Calculated properties

Compound, Space group, System, Functional, Remark, γ_surf [J/m2]
SrLaAuSTe2, Cmcm, "(010) surface, 21.6 Å film", DFT-r2SCAN, -, 0.57
(11-20) Ba2Pd6GeAs surface, "R-3m, No. 166", 6.7 Å film, SevenNet-0 (machine-learned potential), -, 0.82
(110) TiMnFePt surface, "F-43m, No. 216", 6.4 Å film, DFT-PBEsol, doubtful, 2.27
(100) Ag3PTe4 surface, "Pmn21, No. 31", 8.7 Å film, DFT-r2SCAN, -, 0.21
(001) V2Pt surface, "Fmmm, No. 69", 11.7 Å film, DFT-HSE06, doubtful: it includes the strain energy of another functional's geometry, 3.54
marcasite-type NiSe2, Pnnm, "(001) surface, 5.4 Å film", DFT (LDA), doubtful: it includes the strain energy of another functional's geometry, 0.67
eta-AuSn4, Ccce, "(001) surface, 13.0 Å film", PET-MAD-S 1.6 (machine-learned potential), -, 0.44
(11-20) In3GaTe4 surface, "R-3m, No. 166", 4.3 Å film, DFT-PBEsol, -, 0.25
(110) RhAsS surface, "P213, No. 198", 8.1 Å film, SG4, doubtful: it includes the strain energy of another functional's geometry, 1.70
(110) AuO surface, "I41/a, No. 88", 12.0 Å film, WC, doubtful: it includes the strain energy of another functional's geometry, 0.81
(001) Rb2CuCl2Br2 surface, "Cmce, No. 64", 10.7 Å film, PET-OMat-S (machine-learned potential), -, 0.09
Mg2Rh3In, Cmmm, "(010) surface, 13.2 Å film", DFT-PBEsol, -, 1.83
(010) Ag2Te3S surface, "Cc, No. 9", 12.0 Å film, WC, doubtful: it includes the strain energy of another functional's geometry, 0.42
(11-20) BaLaNO surface, "R3m, No. 160", 9.4 Å film, MACE-MPA-0 (machine-learned potential), -, 0.84
(010) SrCu2In5 surface, "C2/m, No. 12", 7.8 Å film, DFT-HSE06, doubtful: it includes the strain energy of another functional's geometry, 0.81
(110) V8Co surface, "I4/mmm, No. 139", 6.2 Å film, DFT-HSE06, doubtful: it includes the strain energy of another functional's geometry, 3.12
(100) Ni2CuIn surface, "I-4m2, No. 119", 7.5 Å film, DFT (LDA), doubtful: it includes the strain energy of another functional's geometry, 1.95
(100) CdC4N2H4Cl2 surface, "C2/m, No. 12", 11.5 Å film, r2SCAN+SOC, -, 0.08
(110) Hf3ZrRh2 surface, "P4/mmm, No. 123", 4.6 Å film, DFT-PBEsol, -, 1.75
(100) TaNb6 surface, "I4/mmm, No. 139", 8.2 Å film, DFT-HSE06, doubtful: it includes the strain energy of another functional's geometry, 2.39
(010) Au2Ag12In5 surface, "C2/m, No. 12", 7.7 Å film, DFT-HSE06, doubtful: it includes the strain energy of another functional's geometry, 0.75
(110) half-Heusler ZrNiBi surface, -, 8.8 Å film, PET-OMat-S (machine-learned potential), -, 0.84
(11-20) CaY2Te3 surface, "P-3m1, No. 164", 8.7 Å film, DFT-PBEsol, -, 0.77
Ba2MgAu6Si, R-3m, "(11-20) surface, 13.5 Å film", DFT-HSE06, doubtful: it includes the strain energy of another functional's geometry, 0.61
(100) PrCu2Sn2 surface, "P4/nmm, No. 129", 4.4 Å film, DFT-PBEsol, -, 1.00
(11-20) SrMgPd4Sn2 surface, "R-3m, No. 166", 11.3 Å film, HSE12s, doubtful: it includes the strain energy of another functional's geometry, 0.89
(11-20) HfTiInN surface, "P-3m1, No. 164", 7.9 Å film, PET-MAD-S 1.6 (machine-learned potential), -, 1.91
(11-20) AgSnBi surface, "R-3m, No. 166", 9.0 Å film, SG4, doubtful: it includes the strain energy of another functional's geometry, 0.53
(11-20) SrPt2Ge surface, "P63/mmc, No. 194", 10.8 Å film, DFT-r2SCAN, -, 0.98
(11-20) Pb3Se2Te surface, "P-3m1, No. 164", 8.8 Å film, vdW-DF2, doubtful: it includes the strain energy of another functional's geometry, 0.31
AuAg4, I4/m, "(110) surface, 9.1 Å film", WC, doubtful: it includes the strain energy of another functional's geometry, 1.26
(100) Ta5Mo2 surface, "I4/mmm, No. 139", 6.4 Å film, r2SCAN+SOC, doubtful: it includes the strain energy of another functional's geometry, 3.23